Computed values

Formula  Symmetry  System  Theory  Remark  Result
Cr2AlTaSe6  R3, #146  -  DFT-PBEsol  -  DOS within ~0.2 eV of EF 0.366 states/eV per atom; spin polarization near the Fermi level -10.26 %; highest spin moment of any atom 2.707 Bohr magnetons
TiNbSi4  Amm2  -  LAK  -  DOS within ~0.2 eV of EF 0.369 states/eV per atom
ZrCrN2  P4/mmm  +1.5% biaxial strain in the (001) plane  DFT-PBE  -  DOS within ~0.2 eV of EF 0.392 states/eV per atom; mean carrier speed at the Fermi energy 5.235 10⁵ m/s; spin polarization near the Fermi level 32.39 %; highest spin moment of any atom 2.858 Bohr magnetons; energy difference ΔE with respect to the unstrained lattice 7.332 meV atom⁻¹; average in-plane stress (tensile positive) 6.927 GPa
TaC  P6_3/mmc, #194  -  DFT-PBE  -  DOS within ~0.2 eV of EF 0.417 states/eV per atom; mean carrier speed at the Fermi energy 6.534 10⁵ m/s
TaNbVN3  P3m1  +3% uniaxial strain along [0001], other dimensions held  DFT (LDA)  doubtful  DOS within ~0.2 eV of EF 0.099 states/eV per atom
KTaSe3  Pm-3m, #221  -  DFT-PBE  -  DOS within ~0.2 eV of EF 0.432 states/eV per atom
WC  F-43m, #216  -  DFT-r2SCAN  -  DOS within ~0.2 eV of EF 0.469 states/eV per atom; mean carrier speed at the Fermi energy 4.827 10⁵ m/s
Pb2TiMoO6  Fm-3m  -  DFT-PBEsol  -  DOS within ~0.2 eV of EF 0.409 states/eV per atom
ZrMoRu2N2  P4mm  at 8 GPa  SCAN  -  DOS within ~0.2 eV of EF 0.759 states/eV per atom
RuSi2  Fm-3m  -  DFT-r2SCAN  -  DOS within ~0.2 eV of EF 0.691 states/eV per atom; mean carrier speed at the Fermi energy 6.017 10⁵ m/s
Mn2ZnTe3  P-3m1, #164  -1.5% axial strain along [0001] at fixed cross-section  DFT-r2SCAN  -  DOS within ~0.2 eV of EF 0.439 states/eV per atom; spin polarization near the Fermi level 9.34 %; highest spin moment of any atom 4.158 Bohr magnetons
Li3Al2Bi2  C2/m, #12  +2% equibiaxial strain in (010), other strain components zero  DFT-PBE  -  DOS within ~0.2 eV of EF 0.235 states/eV per atom
In4Te2SeS  I-4m2, #119  -  DFT-PBEsol  -  DOS within ~0.2 eV of EF 0.421 states/eV per atom
Cu  Fd-3m  -  PBE+rVV10L  -  DOS within ~0.2 eV of EF 0.328 states/eV per atom
Cr2AlNbSe6  R3, #146  (0001) plane strained biaxially by +1.5%  DFT-PBEsol  -  DOS within ~0.2 eV of EF 0.313 states/eV per atom; spin polarization near the Fermi level -57.08 %; highest spin moment of any atom 2.689 Bohr magnetons; energy difference ΔE with respect to the unstrained lattice 3.428 meV atom⁻¹; average in-plane stress (tensile positive) 1.889 GPa
WCoAs  P4/nmm, #129  -  DFT (LDA)  -  DOS within ~0.2 eV of EF 0.959 states/eV per atom; spin polarization near the Fermi level 5.68 %; highest spin moment of any atom 0.168 Bohr magnetons